{"formula": "wolframite-type scandium niobate", "xc": "Meep, on r2SCAN with the gap of HSE06", "flat-lens zone efficiency at λ = 365 nm [%]": 77}
{"formula": "orthorhombic CaTa2O6 (calcium metatantalate)", "sg": "Pnma", "xc": "Meep, on r2SCAN with the gap of HSE06", "flat-lens zone efficiency at λ = 365 nm [%]": 71}